r2SCAN predicts that Pu3CaK4O12 in Im-3m has an electron density of states mass of 9.6 m_e, an effective density of conduction states at 300 K of 7.5e+20 per cm³, a distance to the next conduction band of its spin of 0.00 eV, a distance to the conduction bottom of the other spin of 1.06 eV, a hole mass of 1.3 m_e and a hole density of states mass of 1.2 m_e. r2SCAN gives Pd3Ni3Sc2 in Pmmm a formation energy of -0.58 eV/atom. r2SCAN+rVV10 gives BeHgTe2 in Pna21 a field gradient Vzz (Be) of 0.037 ×10²¹ V/m², a field gradient's asymmetry (Be) of 0.14, a quadrupole coupling size (Be) of 0.048 MHz and a highest NQR line (Be) of 0.024 MHz. r2SCAN+U predicts that Fe2MgBiO6 in R3 has a mean Bader charge (Bi) of 2.17 e, a mean Bader charge (Mg) of 1.76 e, a mean Bader charge (Fe) of 1.90 e and a mean Bader charge (O) of -1.29 e. r2SCAN gives IrHf2Ge2 in P4/mbm a states at Fermi level with spin-orbit coupling of 0.53 per eV per atom. r2SCAN predicts that Zn2Ir2SrB in P4/mmm has a states at the Fermi level per eV per atom of its element (Sr 4d) of 0.73, a states at the Fermi level per eV per atom of its element (Ir 5d) of 0.23, a states at the Fermi level per eV per atom of its element (Zn 3d) of 0.009 and a states at the Fermi level per eV per atom of its element (B 2p) of 0.19. r2SCAN predicts that Sn3InRh4Sr2 in P-4m2 has a states at Fermi level with spin-orbit coupling of 0.50 per eV per atom. r2SCAN+rVV10 gives SnCdRbCl5 in C2/c an electrons per atom (filled shells, Rb 4p) of 6.0, a band centre from the valence band top (filled shells, Rb 4p) of -10.04 eV, an electrons per atom (filled shells, Cd 4d) of 10, a band centre from the valence band top (filled shells, Cd 4d) of -8.17 eV, an electrons per atom (filled shells, Sn 5s) of 2.0 and a band centre from the valence band top (filled shells, Sn 5s) of -4.66 eV. r2SCAN+rVV10 predicts that HgInBr in P4/nmm has a states at the Fermi level per eV per atom of its element (Hg 5d) of 0.003, a states at the Fermi level per eV per atom of its element (In 5s) of 0.005, a states at the Fermi level per eV per atom of its element (In 5p) of 0.072 and a states at the Fermi level per eV per atom of its element (Br 4p) of 0.017. r2SCAN+U shifted to the HSE06 gap gives CeNaCs2F6 elpasolite a refractive index at long wavelengths of 1.49, an electronic permittivity of 2.22, a refractive index at 589 nm of 1.50, a Abbe number of 87, an onset of direct absorption at 1 per μm of 5.98 eV and a computed onset above band gap of 1.49 eV. r2SCAN gives MnZr6P2 in P-62m a states at the Fermi level of 0.58 per eV per atom. r2SCAN + SOC gives ordered CaAs0.5P0.5 in P-6m2 a valence spin splitting of 0.00 meV and a conduction spin splitting of 0.00 meV. HSE06 predicts that CoPO4 in Pca21 has a computed least direct gap of 3.04 eV. r2SCAN predicts that VInMg2N4 in Pmn21 has a mean electron effective mass of 3.40 m_e. r2SCAN+U gives CrSO4F in P-1 a formation energy of -2.04 eV/atom. HSE06 gives C13H14N2O6 in P1 a computed band gap of 2.40 eV. r2SCAN predicts that orthorhombic SrPbO3 in Pnma has a bulk over shear modulus of 2.17, a longitudinal sound speed of 5.09 km/s, a transverse sound speed of 2.72 km/s, a mean sound speed of 3.04 km/s, a Debye temperature of 369 K and a minimum lattice thermal conductivity of 0.97 W/(m K). r2SCAN gives Ni2Sb3 in R-3c a field gradient Vzz (Ni) of -1.29 ×10²¹ V/m², a field gradient's asymmetry (Ni) of 0.00, a quadrupole coupling size (Ni) of 5.05 MHz, a highest NQR line (Ni) of 2.53 MHz, a field gradient Vzz (Sb) of 17.0 ×10²¹ V/m² and a field gradient's asymmetry (Sb) of 0.40. r2SCAN gives Bi3B7O12 in P-1 a mean Bader basin volume (Bi) of 30.1 Å³, a mean Bader basin volume (B) of 1.4 Å³ and a mean Bader basin volume (O) of 14.9 Å³. r2SCAN shifted to the HSE06 gap predicts that Mg3ZnO4 in Cmmm has a refractive index at long wavelengths of 1.77, an electronic permittivity of 3.12, a refractive index at 589 nm of 1.79, a birefringence at long wavelengths of 0.002, a birefringence at 589 nm of 0.002 and a Abbe number of 56. r2SCAN gives Bi2Pd3S2 in C2/m a states at the Fermi level per eV per atom of its element (Pd 4d) of 0.16, a states at the Fermi level per eV per atom of its element (Bi 6s) of 0.013, a states at the Fermi level per eV per atom of its element (Bi 6p) of 0.46 and a states at the Fermi level per eV per atom of its element (S 3p) of 0.21. r2SCAN predicts that GaNbIr2 in P4/mmm has a computed band gap with spin-orbit coupling of 0.00 eV. r2SCAN+rVV10 gives Ni2FeSe3 in P21/m a mean Bader charge (Ni) of 0.25 e, a mean Bader charge (Fe) of 0.87 e and a mean Bader charge (Se) of -0.46 e. r2SCAN gives Nb2Ti3 in I4/mmm a mean Bader basin volume (Ti) of 13.8 Å³ and a mean Bader basin volume (Nb) of 23.7 Å³. r2SCAN+U predicts that VNpTlO6 in C2 has an electrons per atom (filled shells, Tl 6s) of 1.9, a band centre from the valence band top (filled shells, Tl 6s) of -2.21 eV, an electrons per atom (filled shells, Tl 6p) of 0.4, a band centre from the valence band top (filled shells, Tl 6p) of -2.85 eV, an electrons per atom (filled shells, Np 6d) of 1.6 and a band centre from the valence band top (filled shells, Np 6d) of -3.45 eV. r2SCAN gives Ir3RuMn in C2/m an electrons per atom (filled shells, Mn 3d) of 5.6, a band centre from the Fermi level (filled shells, Mn 3d) of -3.04 eV, an electrons per atom (filled shells, Ru 4d) of 7.2, a band centre from the Fermi level (filled shells, Ru 4d) of -3.26 eV, an electrons per atom (filled shells, Ir 5d) of 7.9 and a band centre from the Fermi level (filled shells, Ir 5d) of -3.71 eV. r2SCAN predicts that Fe4YSi2 in Pnnm has a resistivity times mean free path along worst axis of 21.6 ×10⁻¹⁶ Ω m² and a spin polarisation of current of 66 %. r2SCAN+rVV10 gives NbSeO5 in P1 an elastic constant (C11) of 86.5 GPa, an elastic constant (C12) of 19.8 GPa, an elastic constant (C13) of 22.4 GPa, an elastic constant (C22) of 60.8 GPa, an elastic constant (C23) of 36.3 GPa and an elastic constant (C33) of 156 GPa. r2SCAN gives PdRhLaP2 in P4/nmm an elastic constant (C11) of 234 GPa, an elastic constant (C12) of 95.3 GPa, an elastic constant (C13) of 106 GPa, an elastic constant (C33) of 238 GPa, an elastic constant (C44) of 76.7 GPa and an elastic constant (C66) of 50.4 GPa. r2SCAN gives IrY6Si2 in P-62m an electrons per atom (filled shells, Y 4d) of 2.0, a band centre from the Fermi level (filled shells, Y 4d) of -1.88 eV, an electrons per atom (filled shells, Ir 5d) of 8.0, a band centre from the Fermi level (filled shells, Ir 5d) of -2.79 eV, an electrons per atom (filled shells, Si 3p) of 3.3 and a band centre from the Fermi level (filled shells, Si 3p) of -2.18 eV. r2SCAN predicts that Ba2BiGa11O20 in Cm has a shear modulus of 50.8 GPa, a Young's modulus of 130 GPa, a Poisson ratio of 0.28, a density of 5.82 g/cm³, a hydrostatic bulk modulus of 97.0 GPa and a universal anisotropy index of 0.23. r2SCAN gives SnRh in P63/mmc an electrons per atom (filled shells, Rh 4d) of 8.5, a band centre from the Fermi level (filled shells, Rh 4d) of -2.43 eV, an electrons per atom (filled shells, Sn 5s) of 1.4, a band centre from the Fermi level (filled shells, Sn 5s) of -7.64 eV, an electrons per atom (filled shells, Sn 5p) of 2.4 and a band centre from the Fermi level (filled shells, Sn 5p) of -3.31 eV.